First-principles data

1. monoclinic HfO$_2$, interstitial Ti atom, overall spin moment 0 μB when the defect charge is 0, 1 μB when it is -1: HISS (remark: the spin is unsure; a lower electronic state was found; such values missed their lab check) lattice relaxation energy in charge state 0, starting from the relaxed structure of charge state -1 0.91 eV, electron–phonon coupling strength (Huang–Rhys factor) in charge state 0, from the geometry of charge state -1 44, ħω_eff, charge state q = 0, along the 0/-1 configuration coordinate 16 meV, ħω_eff, charge state q = -1, along the 0/-1 configuration coordinate 23 meV